Simulation summary

AuCs2Cl (space group Fm-3m); r2SCAN; total magnetic moment per atom 0.0 μ_B/atom
MnMg3O4 (space group Cmmm); r2SCAN+U; total magnetic moment per atom 0.0 μ_B/atom
ordered Mg0.5Zn0.5O (space group P-6m2); r2SCAN; total magnetic moment per atom 0.0 μ_B/atom
Be4ZnSe5 (space group I-4); r2SCAN; total magnetic moment per atom 0.0 μ_B/atom
Mg3B2O2 (space group P-3m1); rev-vdW-DF2; total magnetic moment per atom 0.0 μ_B/atom
PtPdNi2O6 (space group R3); r2SCAN+U; total magnetic moment per atom 0.0 μ_B/atom
LiSi2C2 (space group R-3m); r2SCAN; total magnetic moment per atom 0.0 μ_B/atom
Al2N3H3 (space group Cmc21); r2SCAN; total magnetic moment per atom 0.0 μ_B/atom